DFT results

Sc3PtAl3Si2 (space group P-62m) | r²SCAN | E_f: -0.93 eV atom⁻¹
orthorhombic B₂HfTa (space group Amm2, #38) | r²SCAN | E_f: -0.83 eV atom⁻¹
hexagonal Cu₄Hf₃Si₂ (space group P-62m, #189) | r²SCAN | E_f: -0.53 eV atom⁻¹
Eu2AgGa7 (space group P-4m2) | r²SCAN | E_f: -0.49 eV atom⁻¹